First-principles data

1. LaMnInTe3 (#63): r²SCAN+rVV10 (remark: has imaginary modes; without LO-TO splitting) highest optical phonon frequency at Γ 202 1/cm